compound & space group & method & result \\
\hline
CsHg3Cl7 & C2/m & r2SCAN+rVV10 & energy separation between the two highest valence bands 0.00 eV \\
CsCeHgTe3 & Cmcm & r2SCAN+rVV10 & per-atom electron population of the occupied Cs(5p) states 6.0; centre of gravity of the occupied Cs 5p states with respect to the top of the valence band -8.97 eV; per-atom electron population of the occupied Ce(5d) states 1.8; per-atom electron population of the occupied Ce(4f) states 1.3; centre of gravity of the occupied Ce 4f states with respect to the top of the valence band -0.18 eV; per-atom electron population of the occupied Hg(5d) states 9.9 \\